PBE0-D3(BJ) gives gaseous Mo(CO)5 a shortest Mo-C distance, centre to ligand of 1.924 angstrom, a largest Mo-C separation between central Mo and a ligand C of 2.046 angstrom, a q_IAO of the central Mo of 0.24 e and a central-atom Mo charge from Bader charge analysis of 1.26 e.
ωB97X-D3(BJ) gives gaseous MoCp2Cl (name: chlorobis(cyclopentadienyl)molybdenum) a shortest central atom–ligand distance d(Mo–C) of 2.250 angstrom, a maximum centre-to-ligand Mo–C distance of 2.315 angstrom, a Mo–Cl interatomic distance of 2.402 angstrom, a Cl–Mo–Cp(centroid) angle of 108 deg and a Cp(centroid)–Mo–Cp(centroid) angle of 144 deg.